Computed values

hexagonal BaNi2Ge (space group P6_3/mmc), Si_Ge, 1 out of 8 / HSE / near-Fermi-level density of states (DOS, window half-width ≈ 0.4 eV): 0.508 states/eV per atom
trigonal HfZr4NbN6 (space group P3m1), S_N (site 5 of 6), 1 out of 18 / HSE / near-Fermi-level density of states (DOS, window half-width ≈ 0.4 eV): 0.287 states/eV per atom
D024 TiPt3 (space group P63/mmc), Na substituting for Pt (site 1 of 2), 8.33% Na / WC (remark: doubtful: the average over energy may be far from the value at the Fermi level itself, and can even change the other way) / near-Fermi-level density of states (DOS, window half-width ≈ 0.4 eV): 0.554 states/eV per atom
tetragonal Ca4Ni3Bi8 (space group P-4m2), neutral V_Bi (site 1 of 4), 30-atom supercell / r²SCAN (remark: doubtful: the cells may differ in a second way, such as a distortion that only some of them made, so their differences needn't come from the stated change) / near-Fermi-level density of states (DOS, window half-width ≈ 0.4 eV): 0.547 states/eV per atom
Ti4GaSn (space group P-6m2), Ge substituting for Ga, 1 in 6 / r²SCAN / near-Fermi-level density of states (DOS, window half-width ≈ 0.4 eV): 0.848 states/eV per atom
orthorhombic Ca2Ni2Zn (space group Immm), neutral V_Ni, 40-atom supercell / HSE / near-Fermi-level density of states (DOS, window half-width ≈ 0.4 eV): 0.378 states/eV per atom
orthorhombic LaLu3Cr4C2Si4 (space group Amm2) / r²SCAN / near-Fermi-level density of states (DOS, window half-width ≈ 0.4 eV): 0.686 states/eV per atom / mixing energy relative to La2Cr2CSi2 and Lu2Cr2CSi2 in the I4/mmm structure: 34.70 meV per atom
L12 TaRh3 / BEEF-vdW / near-Fermi-level density of states (DOS, window half-width ≈ 0.4 eV): 0.626 states/eV per atom
hexagonal Ba4CaAl5Sn (space group P-6m2), neutral V_Al (3-fold site), 33-atom supercell / HSE (remark: doubtful: the average over energy may be far from the value at the Fermi level itself, and can even change the other way) / near-Fermi-level density of states (DOS, window half-width ≈ 0.4 eV): 0.250 states/eV per atom
trigonal TiMo2Si2C5 (space group P3m1) / r2SCAN+SOC / near-Fermi-level density of states (DOS, window half-width ≈ 0.4 eV): 0.476 states/eV per atom
orthorhombic SrAg4 (space group Fmmm) / GAM / near-Fermi-level density of states (DOS, window half-width ≈ 0.4 eV): 0.359 states/eV per atom
orthorhombic La5Si2Sb (space group Fmmm), neutral V_La (site 1 of 3), 32-atom supercell / HISS (remark: doubtful: the cells may differ in a second way, such as a distortion that only some of them made, so their differences needn't come from the stated change) / near-Fermi-level density of states (DOS, window half-width ≈ 0.4 eV): 0.903 states/eV per atom